Calculated properties

| Crystal | Symmetry | Functional | Result |
|---|---|---|---|
| NiCu2P | R3m, no. 160 | r2SCAN | orbital-resolved DOS at EF for Ni 3d (eV⁻¹ per Ni atom) 0.57; orbital-resolved DOS at EF for Cu 3d (eV⁻¹ per Cu atom) 0.19; orbital-resolved DOS at EF for P 3p (eV⁻¹ per P atom) 0.52 |
| Y4ZnSn3 | Pmm2, no. 25 | r2SCAN | orbital-resolved DOS at EF for Y 4d (eV⁻¹ per Y atom) 0.96; orbital-resolved DOS at EF for Zn 3d (eV⁻¹ per Zn atom) 0.013; orbital-resolved DOS at EF for Sn 5s (eV⁻¹ per Sn atom) 0.007; orbital-resolved DOS at EF for Sn 5p (eV⁻¹ per Sn atom) 0.22 |